Simulation summary

Hf(NH3)Cp adsorbed on Hf/N-terminated HfN(100)
functional: rev-vdW-DF2
remark: this method missed its lab check; some starts fell apart, so it may be short-lived
ΔEf [Hf(s), CH4(g), NH3(g), H2(g) reference]: 4.39 eV

O_i point defect near the interface of a-Al2O3 on a-In3GaZn2O8, 1.3 Å into the amorphous Al2O3 from interface 1, bonded to 2 O at charge +2, bonded to 3 Al at charge -2, Fermi level at the VBM of amorphous In3GaZn2O8, against O2 molecules
functional: r2SCAN
remark: one site in one model; includes a wider rearrangement of the stack; not checked against measurements
formation energy of the defect with charge q = +1: 1.01 eV